DFT results

- melt-quenched amorphous Si–Al–O–N (21.7 at.% Si, 17.7 at.% Al, 41.8 at.% O and 18.8 at.% N): r2SCAN+rVV10 (remark: a learned potential made the glass) mean Born charge of Al 2.80 e, mean Born charge of N -2.19 e, mean Born charge of O -1.88 e, mean Born charge of Si 3.23 e
- amorphous Si61Ti30Nb9 oxide: r2SCAN+rVV10 (remark: a learned potential made the glass) mean Born charge of Nb 5.06 e, mean Born charge of O -1.92 e, mean Born charge of Si 3.61 e, mean Born charge of Ti 4.24 e
- melt-quenched amorphous Hf–Zr–O–N (29.6 at.% Hf, 4.4 at.% Zr, 62 at.% O and 4 at.% N): r2SCAN+rVV10 (remark: a learned potential made the glass) mean Born charge of Hf 4.98 e, mean Born charge of N -3.08 e, mean Born charge of O -2.55 e, mean Born charge of Zr 5.14 e
- melt-quenched amorphous Zn₂₁.₈Sn₁₆Ga₃.₃O₅₈.₈: r2SCAN+rVV10 (remark: a learned potential made the glass) mean Born charge of Ga 3.04 e, mean Born charge of O -2.06 e, mean Born charge of Sn 3.97 e, mean Born charge of Zn 2.19 e
- melt-quenched amorphous Si–La–Al–O–N (23.6 at.% Si, 10.2 at.% La, 6.9 at.% Al, 32.7 at.% O and 26.7 at.% N): r2SCAN+rVV10 (remark: a learned potential made the glass) mean Born charge of Al 2.76 e, mean Born charge of La 4.00 e, mean Born charge of N -2.43 e, mean Born charge of O -2.09 e, mean Born charge of Si 3.13 e
- melt-quenched amorphous Hf₂₂Ti₇.₅Nb₃.₃O₆₇.₂: r2SCAN+rVV10 (remark: a learned potential made the glass) mean Born charge of Hf 5.19 e, mean Born charge of Nb 5.76 e, mean Born charge of O -2.51 e, mean Born charge of Ti 4.75 e
- amorphous Si58Ba26Zr16 oxide: r2SCAN+rVV10 (remark: a learned potential made the glass) mean Born charge of Ba 2.67 e, mean Born charge of O -1.87 e, mean Born charge of Si 3.18 e, mean Born charge of Zr 4.48 e
- melt-quenched amorphous SiB:H (27 at.% Si, 36 at.% B and 37 at.% H, mass density 2.069 g cm⁻³): r2SCAN+rVV10 (remark: a learned potential made the glass) mean Born charge of B -0.08 e, mean Born charge of H -0.42 e, mean Born charge of Si 0.71 e
- melt-quenched amorphous SiBN:H (11 at.% Si, 39 at.% B, 27 at.% N and 23 at.% H, mass density 2.801 g cm⁻³): r2SCAN+rVV10 (remark: a learned potential made the glass; the glass is under strong stress) mean Born charge of B 0.95 e, mean Born charge of H -0.22 e, mean Born charge of N -2.39 e, mean Born charge of Si 2.90 e
- melt-quenched amorphous Ge₁₆.₇Si₁₆.₇O₆₆.₇: r2SCAN+rVV10 (remark: a learned potential made the glass) mean Born charge of Ge 3.23 e, mean Born charge of O -1.62 e, mean Born charge of Si 3.27 e
- amorphous Ge35Se48Te17: r2SCAN+rVV10 (remark: a learned potential made the glass) mean Born charge of Ge 2.34 e, mean Born charge of Se -1.47 e, mean Born charge of Te -0.65 e
- melt-quenched amorphous Hf₂₂.₂Zr₈.₃Mg₄.₂O₆₅.₃: r2SCAN+rVV10 (remark: a learned potential made the glass) mean Born charge of Hf 4.93 e, mean Born charge of Mg 2.21 e, mean Born charge of O -2.47 e, mean Born charge of Zr 5.08 e